Calculations on the (001) surface plane of rock-salt zinc oxide (Fm3̄m, cubic) (4.3 Å film) with PBEsol yield a mean nearest-neighbour (NN) spacing of 2.113 Å, a film thickness t from the outermost nuclear positions of 2.193 Å and a min. internuclear distance of 2.113 Å.